DFT results

| compound | symmetry | case | functional | remark | energy of formation [eV/atom] |
|---|---|---|---|---|---|
| AgCrP2S6 | P2/c | - | rev-vdW-DF2 | not the ground state | -0.44 |
| Al3GaMn4 | Pmmm | ferromagnetic order | r²SCAN+rVV10 | doubtful: it includes the strain energy of another functional's geometry | -0.31 |
| Ta2Nb2SiC2 | R3m | R3m order with 29% unlike pairs | r2SCAN | - | -0.49 |
| Cd3O8Pb5 | Cm | - | MACE-MPA-0 (machine-learned potential) | - | -1.13 |
| Cu6Ge | R-3m | - | PET-MAD-S 1.6 (machine-learned potential) | - | 0.05 |
| GaN4Sc2Y | P1 | ordered P1 structure with 50% unlike-atom pairs | HSE06 | - | -1.47 |
| VCu2Ge | I4/mmm | - | PET-OMat-S (machine-learned potential) | - | 0.07 |
| AsO6SrV | P312 | - | RPA@r²SCAN | - | -2.30 |
| hafnium diarsenide | Pnma | - | PBEsol | - | -0.82 |
| AlInS3 | Pm-3m | - | HSE06 | doubtful: it includes the strain energy of another functional's geometry | -0.14 |
| Nb4V9 | R-3m | - | HSE06 | doubtful: it includes the strain energy of another functional's geometry | -0.02 |
| Y3Si | R-3m | - | PBEsol | - | -0.18 |
| Gd2Ni8GaGe | Immm | - | PET-OMat-S (machine-learned potential) | - | -0.46 |
| GeSeSnTe | Pmmm | - | r²SCAN-L | - | -0.15 |
| Pd4RhZn5 | P4/mmm | - | vdW-DF2 | - | -0.45 |
| Cd2Sn2HgTe5 | P-1 | P-1 order with 56% unlike pairs | vdW-DF2 | doubtful: it includes the strain energy of another functional's geometry | -0.06 |